Compound; Space group; Case; Theory; Mean atomic volume [Å3/atom]
GeSc2Se2Te2; I-4m2, #119; ε_[100] = +1.5%, uniaxial; PBE; 27.0